First-principles data

[r²SCAN] diffusion of the pair of substitutional Mn and a vacancy on Rh sites along the Σ3 (111)[1-10] symmetric tilt grain boundary in CsCl-type RhAl (remark: not checked against measurements): E_segr vs the same defect in bulk RhAl (<0 = bound) = -0.92 eV